Calculated properties

Crystal; Space group; Theory; Threshold energy for strong absorption (10 per micrometer) [eV]; R at 589 nm [%]; Optical constant n at 589 nm; Optical constant k at λ = 589 nm; Optical constant n at 193 nm; Optical constant k at λ = 193 nm
ScCuS₂O₈; C2/m, No. 12; PBEsol; 4.910; 8.471; 1.821; 0.000; 1.824; 0.371
Cu₂VSeO₃; Cm, No. 8; r²SCAN+D3(BJ); 0.421; 29.24; 2.902; 1.086; 1.780; 0.919